| Compound | System | Theory | Remark | ΔH_298 with respect to the isolated reactants [kJ/mol] |
|---|---|---|---|---|
| post-reaction complex in the gas-phase reaction of CH3CH2SH with Si(O)(OSiH3)3 to give CH2CH2SH and Si(OH)(OSiH3)3 | doublet; second reactant: a molecular model of a non-bridging oxygen, which is an Si-O radical; surface modeled: silica | ωB97M-V//ωB97X-D3(BJ) | not checked against measurements | -114.4 |
| reactant-side complex (gas-phase protolysis, ScCl3 + H2O2 → Sc(OOH)Cl2 + HCl) | spin multiplicity 1 | r2SCAN-D4//ωB97X-D3(BJ) | not checked against measurements | -114.7 |
| Al(CH3)3···Si(OH)(OSiH3)3 reactant complex leading to Al(OSi(OSiH3)3)(CH3)2 and CH4 in the gas phase | singlet; second reactant: a molecular model of a lone silanol; surface modeled: silica | PW6B95-D3(BJ)//ωB97X-D3(BJ) | not checked against measurements | -77.2 |
| the product complex of the gas-phase ligand exchange GeCl4 + AlI3 → GeCl3I + AlClI2 | singlet | ωB97M-V//ωB97X-D3(BJ) | not checked against measurements | -52.7 |
| prereaction complex in the gas-phase formation of Mo(NHSi(OSiH3)3)(OH)Cl4 from MoOCl4 and Si(NH2)(OSiH3)3 | singlet; second reactant: a molecular model of an amino group on oxide; surface modeled: silicon oxynitride | PBE0-D3(BJ)//ωB97X-D3(BJ) | not checked against measurements | -59.0 |
| product complex of the gas-phase ligand exchange Pt(acac)2 + AlH3 → PtH(acac) + AlH2(acac) | singlet; acac: acetylacetonate | PW6B95-D3(BJ)//ωB97X-D3(BJ) | not checked against measurements | -193.0 |
| intermediate of the gas-phase reaction SiCl3(CH2CH2CH3) + Si(NH2)4 → SiCl2(NH2)(CH2CH2CH3) + SiCl(NH2)3 | singlet, whose only reacting bonds are the old Si-N and the new Si-N, off the path; second reactant: a molecular model of an amino group; surface modeled: silicon nitride | ωB97M-V//ωB97X-D3(BJ) | not checked against measurements | 0.3 |
| the reactant complex of the gas-phase oxidative addition CoCp(CO) + N2H4 → Co(NH2)2Cp(CO) | triplet | r2SCAN-D4//ωB97X-D3(BJ) | not checked against measurements | -61.5 |
| the reactant complex of the gas-phase protolysis TiF4 + H2O2 → Ti(OOH)F3 + HF | singlet | PBE0-D3(BJ)//ωB97X-D3(BJ) | not checked against measurements | -41.3 |
| prereaction complex for the ligand exchange NbF5(g) + Al(C2H5)3(g) → Nb(C2H5)F4(g) + Al(C2H5)2F(g) | spin multiplicity 1 | r2SCAN-D4//ωB97X-D3(BJ) | not checked against measurements | -43.1 |
| MoCl5···Si(OH)2(OSiH3)2 reactant complex leading to Mo(OSi(OH)(OSiH3)2)Cl4 and HCl in the gas phase | doublet; second reactant: a molecular model of a geminal silanol; surface modeled: silica | r2SCAN-D4//ωB97X-D3(BJ) | not checked against measurements | -69.6 |
| pre-reaction adduct in the vapor-phase ligand substitution MoCl5 + SiH3N(CH3)2 → Mo(N(CH3)2)Cl4 + SiH3Cl | doublet state | PW6B95-D3(BJ)//ωB97X-D3(BJ) | not checked against measurements | -71.5 |
| product complex of the gas-phase protolysis Ir(acac)(CO)2 + HI → IrI(CO)2 + Hacac | singlet; Hacac: acetylacetone (enol), acac: acetylacetonate | PW6B95-D3(BJ)//ωB97X-D3(BJ) | not checked against measurements | -65.0 |
| reactant complex of the gas-phase ligand exchange MoO2Br2 + Al(N(CH3)2)3 → MoO2(N(CH3)2)Br + Al(N(CH3)2)2Br | spin multiplicity 1 | r2SCAN-D4//ωB97X-D3(BJ) | not checked against measurements | -132.3 |
| prereaction complex in the gas-phase formation of Mo(OSi(OSiH3)3)(NH2)Cl4 from MoOCl4 and Si(NH2)(OSiH3)3 | singlet; second reactant: a molecular model of an amino group on oxide; surface modeled: silicon oxynitride | r2SCAN-D4//ωB97X-D3(BJ) | not checked against measurements | -53.8 |
| the reactant complex of the gas-phase reaction Ru(EtCp)(dmpd) + C6H5OH → Ru(OC6H5)(dmpd) + EtCpH | singlet; second reactant: a molecular model of a phenolic hydroxyl; surface modeled: an oxidised carbon mask, or a resist; EtCpH: 1-ethylcyclopentadiene, dmpd: 2,4-dimethylpentadienyl | PW6B95-D3(BJ)//ωB97X-D3(BJ) | not checked against measurements | -40.1 |
| reactant-side complex (gas-phase protolysis, ScCl3 + HCOOH → Sc(HCOO)Cl2 + HCl) | spin multiplicity 1 | PBE0-D3(BJ)//ωB97X-D3(BJ) | not checked against measurements | -152.1 |
| reactant complex of the gas-phase reaction CH3CH2SH + Si(OH)3(Si(OH)3) → SiH(OH)3 + Si(OH)3(SCH2CH3) | singlet; second reactant: a molecular model of an oxygen vacancy, which is an Si-Si bond; surface modeled: silica | PBE0-D3(BJ)//ωB97X-D3(BJ) | not checked against measurements | -29.4 |
| post-reaction complex in the gas-phase reaction of Al(CH3)3 with SiH(NH2)3 to give AlH(CH3)2 and Si(CH3)(NH2)3 | singlet; second reactant: a molecular model of a hydride on nitride; surface modeled: silicon nitride | PW6B95-D3(BJ)//ωB97X-D3(BJ) | not checked against measurements | -115.5 |
| product-side complex in the gas-phase protolytic ligand exchange Rh(CH2CHCH2)3 + HI → Rh(CH2CHCH2)2I + CH3CHCH2 | spin multiplicity 1 | r2SCAN-D4//ωB97X-D3(BJ) | not checked against measurements | -126.6 |
| ligand-exchange intermediate for MoO2F2(g) + Al(CH3)2Cl(g) → MoO2ClF(g) + Al(CH3)2F(g) | singlet, both breaking and forming bonds present | r2SCAN-D4//ωB97X-D3(BJ) | not checked against measurements | -98.5 |
| the reactant complex of the gas-phase reaction Si(CH3)3(NHSi(CH3)3) + Si(NH2)(OSiH3)3 → Si(CH3)3(NHSi(OSiH3)3) + Si(CH3)3(NH2) | singlet; second reactant: a molecular model of an amino group on oxide; surface modeled: silicon oxynitride | PBE0-D3(BJ)//ωB97X-D3(BJ) | not checked against measurements | -35.8 |
| intermediate of the gas-phase oxidative addition CoCp(CO) + Si2H6 → Co(SiH3)2Cp(CO) | 2S + 1 = 3, old and new bonds coexisting | r2SCAN-D4//ωB97X-D3(BJ) | not checked against measurements | -47.2 |
| product-side complex on the gas-phase ligand-exchange pathway from MoF6 + Al(C2H5)3 to Mo(C2H5)F5 + Al(C2H5)2F | spin multiplicity 1 | ωB97M-V//ωB97X-D3(BJ) | not checked against measurements | -203.4 |
| product-side complex in the gas-phase protolytic ligand exchange Ir(CH2CHCH2)(CO)3 + CH3OH → Ir(CH3O)(CO)3 + CH3CHCH2 | spin multiplicity 1 | ωB97M-V//ωB97X-D3(BJ) | not checked against measurements | -11.9 |
| pre-reaction complex of the gas-phase addition MoOF4 + CH3OH → Mo(CH3O)(OH)F4 | spin multiplicity 1 | ωB97M-V//ωB97X-D3(BJ) | not checked against measurements | -31.7 |
| product complex of the gas-phase reaction WF6 + Si(OH)(NH2)3 → W(OSi(NH2)3)F5 + HF | singlet; second reactant: a molecular model of a silanol on nitride; surface modeled: silicon nitride | PBE0-D3(BJ)//ωB97X-D3(BJ) | not checked against measurements | -76.7 |
| prereaction complex for the ligand exchange PtCl2(CO)2(g) + Al(CH3)3(g) → Pt(CH3)Cl(CO)2(g) + Al(CH3)2Cl(g) | spin multiplicity 1 | ωB97M-V//ωB97X-D3(BJ) | not checked against measurements | -47.8 |
| product-side complex on the gas-phase ligand-exchange pathway from WF6 + AlH3 to WHF5 + AlH2F | spin multiplicity 1 | PW6B95-D3(BJ)//ωB97X-D3(BJ) | not checked against measurements | -183.0 |
| pre-reaction complex of the gas-phase addition MoO2Cl2 + N2H4 → MoO(NH2NH)(OH)Cl2 | spin multiplicity 1 | PW6B95-D3(BJ)//ωB97X-D3(BJ) | not checked against measurements | -78.5 |
| WCl4···CH3Cl product complex formed by gas-phase abstraction from WCl5 by CH3 | triplet state | r2SCAN-D4//ωB97X-D3(BJ) | not checked against measurements; strong spin-orbit coupling is left out | -102.5 |
| product complex of the gas-phase protolysis Pt(MeCp)(CH3)3 + CH3OH → Pt(CH3O)(CH3)3 + MeCpH | singlet; MeCpH: 1-methylcyclopentadiene | ωB97M-V//ωB97X-D3(BJ) | not checked against measurements | 69.4 |